## hexagonal neodymium scandium nickel arsenide NdScNiAs₂ (space group P6₃mc, #186)
PBEsol, at 300 K with vibrations results
vibrationally corrected PBEsol equilibrium volume at 300 K: 19.45 A^3/atom

## K3AgTe2 (space group Ibam)
r2SCAN+rVV10 results
average volume per atom: 41.8 A^3/atom

## tetragonal barium neptunium sulfide Ba₂NpS₆ (space group I4̄m2, #119)
r2SCAN results
heat of formation: -1.76 eV/atom

## cubic potassium yttrium indium chloride K₂YInCl₆ (space group Fm3̄m, #225)
r2SCAN+rVV10 results
average volume per atom: 34.5 A^3/atom

## Zn2GeSe4 (space group P-42m)
DD-RSH-CAM with spin-orbit coupling results
calculated VBM–CBM gap: 1.88 eV

## monoclinic CaB₂O₃F₂ (space group C2, #5)
r2SCAN results
magnetic moment: 0.00 μB per atom

## orthorhombic nickel indium arsenide Ni₃InAs (space group Pbcm, #57)
r2SCAN results
mass per unit volume: 8.88 g/cm^3
energy above the lowest-energy combination of other phases: 18 meV per atom
atomization energy per atom: 4.06 eV/atom
density of states at the Fermi level: 0.49 per eV per atom

## triclinic PbSn(BF₄)F₃ (space group P1, #1)
HSE06 results
calculated minimum vertical gap between the valence and conduction bands: 5.65 eV

## AuCu3-type YTl3 (space group Pm-3m)
PBEsol results
electrical resistivity due to phonon scattering at 300 K along the least resistive direction: 16.02 μΩ·cm
resistivity anisotropy ρ_max/ρ_min: 1.00
Ziman resistivity ρe-ph at T = 77 K: 3.54 μΩ·cm
temperature coefficient of resistivity (TCR) due to electron-phonon scattering at 300 K: 0.34 % per K
electron momentum relaxation time at 300 K (Drude model): 7.5 fs
ħω_p (PBEsol): 6.40 eV

## triclinic CsSbAsF₇ (space group P1, #1)
r2SCAN results
heat of formation: -2.56 eV/atom

## monoclinic sodium barium bismuth telluride NaBaBiTe (space group P2₁/m, #11)
r2SCAN+rVV10 results
magnetic moment: 0.00 μB per atom

## monoclinic CdSb₂S₃I₂ (space group C2/m, #12)
r2SCAN+rVV10 results
exfoliation energy: 18.4 meV Å⁻²

## Hg2BrCl (space group Pnma)
r2SCAN results
average volume per atom: 30.0 A^3/atom

## LiBH₄ phase III
r2SCAN results
magnetic moment: 0.00 μB per atom

## tetragonal rubidium mercury oxide Rb₂HgO₂ (space group I4/mmm, #139)
a calculation of effective masses (r2SCAN on HSE06's structure, without spin-orbit coupling) results
r2SCAN-calculated average mh*: 3.86 m0
conduction-band density of states effective mass: 3.16 m0
electron effective mass in the lightest direction: 1.01 m0
m*e along the heaviest axis: 1.27 m0
splitting between the lowest and next conduction bands at the conduction band minimum: 2.73 eV
hole density-of-states effective mass: 7.11 m0

## orthorhombic La₂Zn₅Pb intermetallic (space group Cmcm, #63)
r2SCAN results
calculated VBM–CBM gap: 0.00 eV